DFT results

Formula & Symmetry & System & Theory & Remark & Result \\
\hline
Sr4Al6WO16 & I-43m & - & an estimate of Ce³⁺'s light (r2SCAN+U ΔSCF and a learned potential's force constants) & in a strongly distorted host & Ce(III) luminescence Stokes shift (est.) 0.47 eV; predicted full width at half maximum of each of the two Ce³⁺ emission sub-bands at room temperature 278 meV \\
NiZrGe2 & Cmcm, no. 63 & - & DFT-r2SCAN & - & formation energy per atom -0.48 eV per atom \\
Bi3ScBa3 & Cmce, no. 64 & substitutional Pb on the Bi site & r2SCAN+rVV10, against HSE06's band edges & - & acceptor ionization energy 0.39 eV; distance of the deepest charge transition level from the closer band edge 0.39 eV \\
Ca2ZnGe2O7 & P-421m & - & DFT-r2SCAN & - & bulk modulus B0 88 GPa \\
InSc2S4 & Fd-3m, no. 227 & - & DFT-r2SCAN & - & density ρ 3.49 g/cm3; formation energy with respect to competing phases 59 meV atom⁻¹; cohesive energy Ec 4.89 eV per atom; D(EF) 0.43 per eV per atom \\
half-Heusler SnPdZr(100) slab & - & - & DFT-r2SCAN & - & surface energy γ 1.69 J m-2 \\
Yb2Te5O13 & P-1 & - & DFT-r2SCAN & the magnetic order is undecided & site magnetic moment (max.) 0.94 Bohr magnetons; saturation magnetic polarisation Js 0.00 T; min(E_non-FM) − EFM 0.0 meV per magnetic atom \\
Mn2Al13 & P-1 & - & DFT-r2SCAN & - & volume 15.6 A^3/atom \\